Calculated properties

tetragonal strontium tungstate, F-on-O substitution (FO) by the study of a defect in HSE06 (with r2SCAN's lattice and size correction) → EA − E_VBM of the defect (HSE06) 5.49 eV, depth of the deepest CTL from the closest band edge (HSE06 hybrid functional) 1.93 eV, EC − ED of the dopant (HSE06) 1.93 eV
CuMg2AlSe4 in I-42m by a search for surface states (r2SCAN) (remark: may differ on a face or cut of like energy) → computed energy depth to which empty surface states extend into the bandgap 0.00 eV, computed intrusion of filled surface bands into the bulk gap 0.01 eV, computed energy range of the band gap covered by surface states 0.01 eV
Ba3Al3N5 in P-1 by r2SCAN → total magnetic moment per atom 0.0 μB per atom
Ni2Mo3O8 in P63mc by r2SCAN+U → ρ 6.23 g/cm3, decomposition energy (negative if stable) 127 meV/atom